First-principles data

r2SCAN meta-GGA gives Mn$_2$Al$_3$ in P4$_1$32, No. 213 a maximum on-site magnetic moment of 2.67 Bohr magnetons, a saturation magnetisation μ_0M_s of 0.00 T, an absolute spin polarisation at the Fermi level of 0.00 % and an energy by which FM order is favored over the best competing order of -131 meV per magnetic atom.